hexagonal La2O3 (P-3m1), N on O's site next to a vacancy of O, charge 0, at a 4-fold site of O and a 6-fold site of O, Cs symmetry | DFT (r2SCAN) | ⟨d(N–La)⟩ over 3 La neighbors of the defect N 2.342 Å | net spin magnetic moment 1 Bohr magnetons
bare (0001)-oriented cobalt surface, surface Co atom (bonded to 9 Co, and to Cl of the adsorbate; 0.1 Å above the adsorbate-free surface's top heavy atom; one of 10 alike) beside reacted GeCl4 (split into Ge (on Co) and 4 × Cl (on Co)), adsorbed at an areal density of 1.19/nm² | r2SCAN+rVV10 (remark: other products may be lower) | shortest Co-Co bond distance 2.39 Å | longest Co–Co bond length 2.49 Å | surface–adsorbate Co–Cl bond length 2.34 Å
short-circuited TiN(111)/Hf0.5Zr0.5O2(001)/TiN(111) capacitor with a polar Pca2_1 film and Ti-terminated electrodes, 8 cation planes thick, ordered alloy, rock-salt TiN strained to fit the film, single domain, polarization counted from cubic fluorite, with Al in place of all the outermost cations and 1/2 O removed for each outermost cation at its top interface, polarized away from the top interface | LDA on r2SCAN+rVV10 geometries (remark: not checked against measurements; the film became distorted at an interface) | electric field across the film thickness (negative when opposing the polarisation) -6.1 MV/cm
Si_2O≡Si• dangling bond with added OH, near the Al2O3/Si(001) interface, 0.6 Å inside the Si from interface 1, where its top (001) surface meets Al2O3 | DFT (r2SCAN) (remark: one site in one model; shallow levels aren't counted; a lower structure may be missing) | defect charge stable across the Si bandgap 0.00 e
GeS2 in non-crystalline form, reaction Ge-S + NH3 → Ge-NH2 + H-S of one molecule with one Ge-S bond, bare site, one Ge–S bond (2.14 Å, Ge–S–Ge angle 100°) chosen for a low-lying TS, with 3 S around the Ge to be attacked and 2 Ge around the leaving S | r2SCAN+rVV10 (remark: a learned potential made the glass) | net atomic charge on the attacked Ge (Bader) 1.31 e | Bader charge on the leaving S atom -0.66 e
amorphous InGaZnO_x (In/Ga/Zn molar ratio 1/4/1), Ga atom (neighbours O at 1.80, 1.83, 1.88 and 1.96 Å; nearest metal Ga at 3.09 Å; 3.34 Å from the defect) at an O vacancy (charge +2; the missing O was bonded to 3 Ga; nearest metals Ga at 2.4 Å, Ga at 2.8 Å, Ga at 2.9 Å, Ga at 3.2 Å and Ga at 3.3 Å) | DFT (r2SCAN) (remark: not checked against measurements; a learned potential made the glass; includes a lasting rearrangement of the glass; without the cell's charged background, about 0.2 eV higher per unit of positive charge; with the core hole its sign may differ) | Ga 1s binding energy shift without final-state effects, relative to the Ga average in the defect-free film 0.26 eV | defect-induced initial-state shift in the Ga 1s binding energy of the same atom 0.38 eV
monoclinic ZrO2 (P21/c, no. 14), defect pair of a Cl atom occupying an O lattice site and an Al atom occupying a Zr lattice site, charge -1, spin 1/2, on the O site with 3 Zr at a mean 2.09 Å, about C1 symmetry, nucleus: Zr with 7 O at 2.05 to 2.30 Å, 3.29 Å from the atom with the most spin | r2SCAN on HSE06 geometries (remark: hardly checked against measurements for such a metal; the orbital term is left out, and may be large; the isotropic part lacks core polarization; in a test radical the isotropic part was over 25% off the all-electron value) | anisotropic component (A∥ − A_iso)/2 of the ⁹¹Zr hyperfine tensor -1.13 MHz
amorphous gallium-zinc oxide (2:1 Ga:Zn), H atom (of a hydroxyl; nearest O at 1.008 and 1.60 Å; its O has Ga at 1.84 Å (which has 4 O), Ga at 1.93 Å (5 O)) at interstitial H (charge +1; as a hydroxyl; nearest metals Ga at 2.3 Å, Ga at 2.5 Å, Ga at 2.5 Å, Ga at 2.7 Å and Zn at 2.8 Å) | LAK on r2SCAN geometries (remark: such values missed their lab check, which had only other elements; a learned potential made the glass; includes a lasting rearrangement of the glass) | NQCC C_Q for ²H 0.164 MHz | η (EFG) 0.17
GeSe2 in non-crystalline form, reaction Ge-Se + H2 → Ge-H + H-Se of one molecule with one Ge-Se bond, state: pre-reaction complex, site: one bond selected for low TS energy, length: 2.53 Å, attacked Ge neighbours: 3 Se, leaving Se neighbours: 2 Ge, bond angle at leaving Se: 89° | r2SCAN+rVV10 (remark: a learned potential made the glass) | internuclear distance r between the attacked germanium and the leaving selenium 2.55 Å | separation between the Ge under attack and the incoming molecule's attacking H 3.81 Å | attacking hydrogen–transferred hydrogen separation 0.75 Å | distance d(Se–H) between the leaving and transferred atoms 2.75 Å
interstitial O near the interface of amorphous HfO2 on amorphous InGaZnO4, 6.9 Å into the amorphous InGaZnO4 from interface 2, bonded to 1 In + 1 O + 1 Zn at charge 0, bonded to 1 Ga + 3 Zn at charge -2 | hybrid DFT (HSE06) (remark: one site in one model; a metastable level; the glass itself may hold the carrier; includes a wider rearrangement of the stack; this method missed its lab check) | E(0/-1) − E_V, with E_V of amorphous InGaZnO4 2.39 eV | (0/-1) charge transition level below the CBM of amorphous InGaZnO4 0.23 eV | E(0/-1) − E_V, with E_V of amorphous HfO2 1.83 eV | (0/-1) charge transition level below the CBM of amorphous HfO2 3.72 eV
bare (111)-oriented palladium surface, surface Pd atom (bonded to 9 Pd, and to C and Al of the adsorbate; 0.2 Å above the adsorbate-free surface's top heavy atom) beside the adsorbed product of the step AlMe3 → AlMe2* + Me*, adsorbed at an areal density of 0.95/nm² | r2SCAN ΔSCF on r2SCAN+rVV10 geometries (remark: its lab check passed, but had no case like this; the product may have lower forms) | Pd 3d5/2 core-level binding energy relative to E_F (calibrated against one experimental peak) 336.00 eV | ΔBE(Pd 3d5/2) vs. the substrate peak 0.91 eV | initial-state part of BE(Pd 3d5/2) − BE(substrate Pd 3d5/2) 0.55 eV | core-hole screening contribution to the Pd 3d5/2 BE shift relative to the substrate signal 0.36 eV
h-BN (P63/mmc), Be on B's site next to Be on B's site, at the measured lattice, charge -1, spin 1/2, about C2 symmetry, nucleus: N with 2 B at 1.41 Å and 1 Be at 1.56 Å, 2.59 Å from the atom with the most spin, mean of 2 alike | r2SCAN on HSE06 geometries (remark: in a test radical the isotropic part was over 25% off the all-electron value) | isotropic ¹⁴N hfcc 8.23 MHz | ¹⁴N anisotropic hyperfine constant b (A∥ = a + 2b) 3.43 MHz
an extra Co atom in silicon-rich hydrogenated amorphous silicon nitride (SiN:H) with 13% H, charge -1, Fermi level at mid-gap, mean over cells' lowest sites | DD-PBE0 on r2SCAN geometries (remark: not checked against measurements; the glass is a bond-switching model; this method may prefer other sites) | E_sol vs. isolated Co atom -2.37 eV
CuAl2 (I4/mcm, no. 140), Cl-O pair (Cl off-centre on a vacant Al site and interstitial O), θ-phase supercell with 96 sites, d(Cl–O) = 5.88 Å, no host neighbors in common, Cl–Al CN = 3, O–Al CN = 4 | DFT (r2SCAN) | minimum O-Al distance 1.90 Å
defect complex of W_Zn and H near the interface of amorphous HfO2 on amorphous InGaZn4O7, in the amorphous InGaZn4O7, 2.7 Å away from interface 1 | TASK (remark: one site in one model; the glass itself may hold the carrier; includes a wider rearrangement of the stack; an unsure charge correction; its depth differs with its charge; not checked against measurements) | E(+5/+4) − E_V, with E_V of amorphous InGaZn4O7 1.83 eV | E(+4/+2) − E_V, with E_V of amorphous InGaZn4O7 1.93 eV
non-crystalline InGaZnO4 formed by cooling at 270 kelvin per picosecond, O atom (bonded to 2 Ga and 1 Zn; 3.43 Å from the defect) at an O vacancy with one H 2.3 Å away (charge -1; as H on metal; the missing O was bonded to 2 In and 2 Zn; the metals nearest to the vacant site are Zn at 1.6 Å, In at 1.8 Å, Zn at 1.9 Å, In at 2.3 Å and Ga at 3.4 Å) | LAK on r2SCAN geometries (remark: such values missed their lab check; a learned potential made the glass; it may ionize in a larger cell; metals trap two of the electrons, and in HSE06 such forms are almost never as stable as charge +1) | ¹⁷O QCC (C_Q) 5.43 MHz
interfacial Sn in the Ir(111)/Si3N4(0001) coincidence interface (beta polymorph of Si3N4), solute on the most open Ir site, one per 1.60 nm², 25:3 cell match, 30° rotation, Si3N4 strain 3.2% and 3.2% | DFT (r2SCAN) (remark: not checked against measurements; an idealized interface, with no sites tried inside the Si3N4) | energy change on moving the solute from a substitutional site in bulk Ir to the segregation site -1.39 eV
Ge (Fd-3m, no. 227), Ti on Ge's site at the 30° Shockley partial, Burgers vector 1/6⟨112⟩, line along ⟨110⟩, glide plane (111), core structure: glide set, with its core atoms paired along the line, one defect per 16.1 Å of line | HSE06 on r2SCAN geometries (remark: not checked against measurements; an electronic state is unsure) | most stable charge state at the dislocation core with the Fermi level at mid-gap 0.00 e | lowest-formation-energy charge state in the bulk crystal, E_F at midgap -1 e | (0/-1) transition level above the bulk valence band maximum for the defect in bulk material 0.38 eV
bare (111)-oriented silver surface, ordered monolayer of the amine C12H27N (R-NH2 → RNH2*, R = dodecyl), 4.63 molecules/nm², 1 per cell | optB88-vdW on rev-vdW-DF2 geometries (remark: not checked against measurements) | SAM formation energy per molecule vs the unfunctionalized surface and gas-phase precursor (negative if exothermic) -1.82 eV
single O atom inserted into amorphous Ti60Ni40, one cell, ground-state site, nearest neighbors Ti at 2.09, 2.09, 2.12, 2.13, 2.14 and 2.17 Å, without ZPE correction | RPBE on rescaled r2SCAN geometries (remark: not checked against measurements; a learned potential made the glass) | E_sol (most stable site, per atom, vs. triplet O2 gas) -4.92 eV
adsorbate-free wurtzite-type ZnO(10-10), surface O atom (bonded to 3 Zn, and to Al of the adsorbate; 0.1 Å above the adsorbate-free surface's top heavy atom; O-Zn 1.94 to 2.08 Å, O-adsorbate Al 1.88 Å) beside the adsorbed product of the step AlMe2(OiPr) → AlMe(OiPr)* + Me*, adsorbed at an areal density of 0.75/nm² | r2SCAN on r2SCAN+rVV10 geometries (remark: the product may have lower forms) | O Bader charge (ground state) -1.41 e | final-state partial charge on O from Bader analysis, including the charge of the core hole -0.87 e
gas-phase TS for protolytic formation of Si(CH3)(OCH3)3 from Si(CH3)2(OCH3)2 and CH3OH with release of CH4, on the singlet potential energy surface | ωB97X-D3(BJ) | forming H–C bond length 1.50 Å | Mayer bond order (MBO) of the H–C bond being formed 0.34
H-free amorphous silicon oxycarbide (9% C) with one extra Rh atom, averaged over the lowest-energy site in each cell | DFT (r2SCAN) (remark: not checked against measurements; the glass is a bond-switching model) | E(+/2+) - E_VBM 0.24 eV | E(0/+) - E_VBM 2.12 eV | E(-/0) - E_VBM 3.05 eV
Si–O bond cleavage of Si(CH2Cl)(CH3)2–OSiH3 by H3PO4 in aqueous solution (cluster model of a silylated oxide or low-k dielectric film), 3 extra explicit H2O, [etchant] = 1 M, direct route, no adduct | ωB97M-V/SMD//B3LYP-D4 (remark: this method missed its lab check) | complexation free energy at 25 °C (reactant complex minus separated reactants) 31.4 kJ/mol | activation free energy with respect to the isolated reactants at 25 °C (Si–O scission with new Si–O bond formation and 3 H transfers) 103.0 kJ/mol | G_rel of the product complex (25 °C, reference: infinitely separated reactants) 20.2 kJ/mol
amorphous In-Ga-Zn oxide (In:Ga:Zn = 3:1:1), In atom (bonded to 5 O; 2.69 Å from the defect) at an O vacancy holding two H (charge +2; as one H on metal and a hydroxyl; the missing O was bonded to 2 In and 1 Ga; nearest metals Ga at 1.7 Å, In at 2.3 Å, In at 2.9 Å, In at 3.3 Å and Zn at 3.4 Å) | DFT (r2SCAN) (remark: not checked against measurements; a learned potential made the glass; includes a lasting rearrangement of the glass; without the cell's charged background, about 0.2 eV higher per unit of positive charge; with the core hole its sign may differ) | In 1s binding energy shift without final-state effects, relative to the In average in the defect-free film 0.59 eV | defect-induced initial-state shift in the In 1s binding energy of the same atom 0.28 eV
otherwise clean GaAs(110) surface, reaction CH3* → CH2* + H* (decomposition of an adsorbed fragment; the group's H moves to a surface Ga atom that is two bonds from its site, and its C atom bonds to a surface As atom that is bonded to its site) at two bonded surface atoms (Ga-CH3 and As-H), 1.35 nm² simulation cell | rev-vdW-DF2//r2SCAN+rVV10 (remark: r2SCAN+rVV10 missed its lab check on barriers) | activation barrier 3.06 eV | energy barrier of the reverse step 1.75 eV
P migration (inward) at NbSi2(10-12) (Si termination), 1.0 × 10¹⁴ P atoms/cm², from the preferred adsorption site to the preferred site up to 2.15 Å below the surface | rev-vdW-DF2 (remark: not checked against measurements; the saddle leads to a state with a displaced host atom) | overall activation barrier E_a (not ZPE-corrected) 3.56 eV | change in the energy barrier on including zero-point energy 0 eV | preexponential factor A at 300 °C 3.4e+12 s⁻¹
ZnTe (F-43m, no. 216), defect pair of a H interstitial defect and a Te monovacancy, charge +1, C2v symmetry, local vibrational mode: the 3rd highest of 4 found about its light atoms, a bend or wag of H across its bonds to Zn and Zn | DFT (r2SCAN) | harmonic wavenumber ν̃ 612 cm-1 | vibrational wavenumber in the harmonic approximation using a cell with 64 sites and a single k point 607 cm-1 | harmonic frequency with the defect's H replaced by D 434 cm-1
Ni (Fm-3m), free-standing 0.47 nm diameter [111] nanowire, 10 atoms per repeat | DFT (PBEsol) | N_broken/N_bulk for bonds no longer than 2.94 Å in the ideal cut 50 % | share of atoms with fewer nearest neighbours than in the bulk (ideal cut) 100 %
gaseous Mg(OH)(acac), name: (acetylacetonato)(hydroxo)magnesium | B2GP-PLYP-D3(BJ)//ωB97X-D3(BJ) (remark: not checked against measurements) | first vertical ionization energy 9.01 eV | IP_ad 8.57 eV | adiabatic electron affinity 0.20 eV | anion vertical detachment energy 0.49 eV
unterminated amorphous HfO2, reaction HfCl4 → HfCl3* + Cl* (dissociative adsorption), computational cell spanning 1.19 nm^2 | transition-state theory on RPBE//r2SCAN+rVV10 (remark: r2SCAN+rVV10 missed its lab check on barriers; a higher saddle may lie on the way; a lower path may exist; one patch of a glass that a learned potential made) | log10(k/s⁻¹) from the adsorbed state at 100 °C -5.8 | log10(k/s⁻¹) from the adsorbed state at 200 °C -2.0 | log10(k/s⁻¹) from the adsorbed state at 300 °C 0.6 | log10(k/s⁻¹) from the adsorbed state at 400 °C 2.3
N vacancy near the interface of SiO2 on the polar faces of GaN, interface 2: N-polar GaN(000-1) against SiO2, site 3.2 Å into GaN with 4 Ga neighbours | DFT (r2SCAN) (remark: one site in one model; not converged with the cell's size; the same calculation in HSE06 missed its lab check) | effective correlation energy U (negative for negative-U behavior), charge state +2 -0.10 eV | effective correlation energy U (negative for negative-U behavior), charge state +1 2.11 eV